DFT results

AlGa7Ca2 (P-4m2, No. 115); r2SCAN; bare conduction-electron plasma energy E_p: 4.75 eV; minimum unscreened plasma energy over polarizations: 2.62 eV; lowest bulk plasmon energy: 13.44 eV; solar absorptivity of the opaque material: 39 %; visible light transmittance of a 10 nm film: 13 %; width of the hyperbolic frequency range: 0.25 eV